Calculated properties

According to HSE06, P on Si's site next to interstitial F in 4H-SiC [P63mc] (4H polytype, charge +1, spin 1/2, on the quasi-cubic site of Si, about C1 symmetry, nucleus: Si with 4 C at 1.86 to 1.90 Å, 1.9 Å from the atom with the most spin) (remark: this charge is never the stable one) has a spin-up minus spin-down electron count in the atom's Voronoi cell of 0.000 electrons, a s contribution to the site's PAW-sphere spin magnetisation of -0.002 electrons, an integrated p spin density inside the atomic PAW sphere of -0.008 electrons and a d-orbital spin population in the atom's PAW sphere of 0.005 electrons. At the ωB97M-V/SMD//B3LYP-D4 with no outer waters level, [La(C2H3O2)2(H2O)5]⁺(aq) (distorted capped square antiprismatic, singlet, ligand bound by 4 carboxyl O; ligand, in any protonation state: acetate) shows a highest occupied molecular orbital (HOMO) energy of -10.272 eV, a lowest virtual orbital energy εL (possibly a diffuse state) of 0.384 eV, an implicit-solvent free energy of solvation of -377.7 kJ mol⁻¹ and a dipole moment relative to the centre of mass of 2.78 D. At the ωB97X-D3(BJ) level, the gas-phase addition Ta((CH3)3CN)(N(CH3)2)3 + SiH2Cl2 → Ta(SiH2ClNC(CH3)3)(N(CH3)2)3Cl shows a ΔSTS (298 K, 1 bar, singlet, step 2 of 2, vs. separated reactants) of -215.2 J/(mol K) and a ΔE_ZPE (separated reactants → transition state of singlet step 2 of 2) of 10.5 kJ mol⁻¹. At the rev-vdW-DF2 level, the band of the Hf-Cl stretch of Cl bonded to Hf (the higher in wavenumber of 2 such; one mode per cell) at the reacting site after the step N-H* + HfCl4 → N-HfCl3* + HCl on aminated monoclinic HfO2(001) bearing 3.8 μ-NH2 and 3.8 μ-OH per nm² (cell area 1.1 nm²) (remark: not checked against measurements; the product may have lower forms) shows an infrared band strength per cell for out-of-plane polarisation of 16 km/mol. According to r2SCAN with half a core hole, an O atom (neighbours Zn at 1.97 Å (which has 4 O), In at 2.07 Å (5 O), Zn at 2.10 Å (5 O), Zn at 2.41 Å (4 O); 2.37 Å from the defect) at an O vacancy (charge +2; the missing O was bonded to 2 In and 2 Zn; nearest metals Zn at 2.3 Å, Zn at 2.3 Å, In at 2.7 Å, In at 3.0 Å and Zn at 3.0 Å) in amorphous In-Zn-O with In:Zn = 1:2 (spectrum broadened by 1 eV, photon energies calibrated using the experimental ZnO peak) (remark: such values missed their lab check; a learned potential made the glass) has an oxygen K-edge photoabsorption onset (defined by σ reaching 0.25 Mb) of 531.09 eV, an O K-edge absorption centroid position in the 528–548 eV window of 538.26 eV, an O K-edge NEXAFS peak position (1st of 3) of 533.4 eV, a photon energy of O K-edge absorption peak 2 of 3 of 537.4 eV and an energy of the 3rd of 3 peaks in the O K-edge XAS spectrum of 540.7 eV. At the RPBE level, an interfacial Si dangling bond with two Si and one Ge neighbours at SiO2 on Si0.5Ge0.5(001) coherently strained to Si (0.8 Å into the Si0.5Ge0.5 from interface 2, total charge 0, reaction: Si-H + HF → Si-F + H2) (remark: one path at one site in one model; not checked against measurements) shows an activation energy for the reverse reaction, Ea,r of 1.56 eV. At the binary-encounter-Bethe (BEB) theory on G0W0 levels//ωB97X-D3(BJ) level, gaseous SnHCl2 (name: dichlorohydridotin) (remark: not checked against measurements) shows an electron-impact ionization rate constant (Maxwellian EEDF, Te = 2 eV) of 3.1e-16 m³/s, an electron-impact ionization rate constant (Maxwellian EEDF, Te = 3 eV) of 2.7e-15 m³/s, an electron-impact ionization rate constant (Maxwellian EEDF, Te = 5 eV) of 1.8e-14 m³/s and an electron-impact ionization rate constant (Maxwellian EEDF, Te = 10 eV) of 8.9e-14 m³/s. According to DD-PBE0 + transition-state theory with r2SCAN prefactors, interstitial O in amorphous InGaZnO4 of low density (5.53 g/cm³) (mean over sites) (remark: a learned potential made the glass; not checked against measurements; it may sooner change its charge at most sites; a lower hop is often missed) has a log10 ν for the lowest-barrier O–O bond handover to another pair of O, ν in s⁻¹, q = 0, at 100 °C of -8.9, a log10 ν for the lowest-barrier O–O bond handover to another pair of O, ν in s⁻¹, q = 0, at 250 °C of -2.6 and a log10 ν for the lowest-barrier O–O bond handover to another pair of O, ν in s⁻¹, q = 0, at 400 °C of 0.9. At the r2SCAN level, an O atom (bonded to 2 Ga and 1 Zn at 1.85 to 1.89 Å) in amorphous Ga-Zn-O with Ga:Zn = 5:1 (non-defective cell, melt-quench realization 8) (remark: such values missed their lab check; a learned potential made the glass) shows a C_Q (e²qQ/h) of ¹⁷O of 6.20 MHz and an electric field gradient asymmetry parameter of 0.36. At the rev-vdW-DF2 level, an ordered monolayer of the thiol C10H5F17S (R-SH → RS* + ½ H2, R = 1H,1H,2H,2H-perfluorodecyl) on pristine (111) facet of Al (packing density 3.63 molecules/nm², 1 per supercell) (remark: not checked against measurements) shows a WF of the uncoated surface of 4.27 eV. According to B3LYP-D4/C-PCM, the second transition state in Si-Ge bond breaking of Si(GeH3)2(OH)-GeH3 (a SiGe cluster) by H3O⁺-driven acid hydrolysis in water (3 further explicit waters, etchant at 1 mol/L, direct path with no adduct; at this point: 3 H transfers) has a Si–Ge distance to the leaving group of 4.229 Å and an imaginary frequency magnitude of 872 cm⁻¹. According to LAK on r2SCAN geometries, bulk AlP (F-43m) in which 3.12% of the aluminum sites are occupied by germanium (impurity density 7.6×10²⁰ cm⁻³) (periodic dopants in charge state q = 0, undoped lattice parameters from r2SCAN, w/o SOC) (remark: not checked against measurements; dopant states pin the Fermi level, so the carrier count is an estimate) has a mean energy of the majority-spin Ge s level in the conduction band (above the valence band edge) of 2.46 eV, a bottom of the majority-spin Ge s level in the conduction band (above the valence band edge) of 2.26 eV, a top of the majority-spin Ge s level in the conduction band (above the valence band edge) of 2.55 eV, a filling of the majority-spin Ge s level in the conduction band of 71 % and a share on Ge of the majority-spin Ge s level in the conduction band of 29 %. According to PBEsol on HSE06 geometries, a calcium-for-aluminum substitution in α-aluminum(III) oxide (charge +1, spin 1, about C1 symmetry, nucleus: Al with 6 O at 1.80 to 2.05 Å, 2.0 Å from the atom with the most spin, mean of 2 alike) has a ²⁷Al quadrupolar coupling constant of 5.01 MHz and a spin-up minus spin-down electron count in the atom's Voronoi cell of -0.005 electrons. At the transition-state theory on rev-vdW-DF2//r2SCAN+rVV10 level, the ligand transfer F* + Zn(CH3)2 → CH3* + ZnF(CH3), which hands CH3 to a top La atom (originally bonded to 9 F) on LaF3(0001) (1.33 nm² cell) (remark: r2SCAN+rVV10 missed its lab check on barriers; a lower path may exist; the products lie above the transition state) shows a common logarithm of the reaction frequency per free site in s⁻¹ at 150 °C, gas supplied at 1 Torr of -15.6, a common logarithm of the reaction frequency per free site in s⁻¹ at 250 °C, gas supplied at 1 Torr of -12.3, a common logarithm of the reaction frequency per free site in s⁻¹ at 350 °C, gas supplied at 1 Torr of -10.0, a log10 of the surface reaction rate constant in s⁻¹ at 150 °C, from the adsorbed state of -8.5, a log10 of the surface reaction rate constant in s⁻¹ at 250 °C, from the adsorbed state of -4.3 and a log10 of the surface reaction rate constant in s⁻¹ at 350 °C, from the adsorbed state of -1.5. According to r2SCAN+rVV10, a shorted capacitor of wurtzite AlN (0001) between Nb(111) electrodes (8 cation planes thick, bcc Nb strained to fit the film, abrupt single-domain model) (remark: not checked against measurements) has a min. principal electrode strain for lattice matching to the film (tensile > 0) of 1.6 % and a higher principal epitaxial strain of the electrode on the film (tensile positive) of 1.6 %. According to rev-vdW-DF2, an ordered monolayer of the sulfonic acid C12H26O3S (R-SO3H → RSO3* + H*, R = dodecyl, H* on a surface anion) on bare Ga2O3(010) in its β phase (remark: not checked against measurements; the uncoated surface has a lower, rebuilt form; a small difference, which magnifies errors) has a grafting energy per additional molecule between grafting densities of 1.46 and 2.91 nm⁻² (negative = favourable) of -3.4 eV and a grafting energy per additional molecule between grafting densities of 2.91 and 4.37 nm⁻² (negative = favourable) of -3.2 eV. According to rev-vdW-DF2//r2SCAN+rVV10, GaN(10-10) terminated by one OH per top Ga and one H per top N, loaded with 4.1 HCl/nm² (0.99 nm² surface cell) (remark: a rebuilt layer, which a real surface needn't reach) has a surface-modification-induced change in vacuum level relative to the electrostatic potential at the slab center of 1.28 eV. At the HSE06 level, an O vacancy with added S near the interface of amorphous La2O3 on amorphous SiO2 (0.5 Å into the amorphous La2O3 from interface 1) (remark: one site in one model; includes a wider rearrangement of the stack; this method missed its lab check) shows an Et − Ev (+2/0), a-La2O3 of 1.71 eV. At the ωB97X-D3(BJ) level, the transition state of the gas-phase oxidative addition Ir(C2H4)(acac) + CH3OH → IrH(C2H4)(CH3O)(acac) (singlet path; acac: acetylacetonate) shows an O···H separation in the bond undergoing cleavage of 1.40 Å, a Mayer bond order (MBO) of the O–H bond being broken of 0.30, a forming Ir–O bond length of 2.07 Å, a Mayer bond order of the incipient Ir···O bond of 0.58, a forming Ir–H bond length of 1.59 Å and a Mayer bond order of the incipient Ir···H bond of 0.70. According to HSE06 on r2SCAN+rVV10 geometries, polar Pca2₁ ZrO2 with cation-site fractions of 9.38% La and 9.38% V (cell relaxed to zero stress, single Zr26La3V3O64 SQS, all units switched together through Pbcm, oxygen penetrating the cation planes) (remark: the polar phase is strongly distorted) has a theoretical E_gap (at the transition state) of 3.25 eV. At the r2SCAN+rVV10 level, HfO2 in the polar orthorhombic Pca2_1 structure with Sr replacing 3.12% of the cations and O vacancies on 1.56% (compensating) and 1.56% (uncompensated) of the O sites (zero external stress, one special quasi-random Hf31SrO62 cell, domain-wall-free switching with interchange of the spacer and polar layers) shows an average relative displacement of anions and cations on polarization reversal of 0.543 Å and an effective anion charge averaged over the switching path of -1.97 e. According to r2SCAN, an O atom (bonded to 2 In and 1 Ga; 3.70 Å from the defect) at an O vacancy holding one H (charge -1; as H on metal; the missing O was bonded to 4 In; nearest metals In at 2.1 Å, In at 2.2 Å, In at 2.3 Å, In at 2.4 Å and Ga at 2.7 Å) in amorphous In-Ga-O with In:Ga = 2:1 (remark: not checked against measurements; a learned potential made the glass; it may ionize in a larger cell; metals trap two of the electrons, and in HSE06 such forms are almost never as stable as charge +1; without the cell's charged background, about 0.2 eV higher per unit of positive charge; with the core hole its sign may differ) has an initial-state O 1s core-level binding energy shift relative to the O average in the defect-free film of 0.15 eV and an initial-state O 1s core-level shift (CLS) from the same atom's binding energy in the pristine structure of 0.17 eV. At the r2SCAN+rVV10 level, the etch step (*Ge)2(*GeH)Ge• + C2F6(g) → (*Ge)2(*GeH)GeF + CF3(CF2)(g) (the dangling bond taking F from C2F6) on Ge(100)-(2×1), with one H on each dimer atom (1.28 nm² cell) shows a newly formed Ge–F bond distance in the product state of 1.77 Å. According to r2SCAN on HSE06 geometries, Mg on Ti's site next to a vacancy of O in rutile TiO2 [P42/mnm] (charge +1, spin 1/2, about C1 symmetry, nucleus: Ti with 6 O at 1.87 to 2.10 Å, 4.54 Å from the atom with the most spin, mean of 2 alike) (remark: this charge is never the stable one; in a test radical the isotropic part was over 25% off the all-electron value) has a ⁴⁷Ti Fermi contact term a_iso of -0.11 MHz and a dipolar hyperfine constant T for ⁴⁷Ti (A∥ = a_iso + 2T) of -0.27 MHz.